Simulation summary

Formula & Symmetry & Method & Bulk modulus [GPa] \\
\hline
BeHg$_2$Zn$_2$O$_5$ & No. 12 & MACE-MPA-0 (machine-learned potential) & 65 \\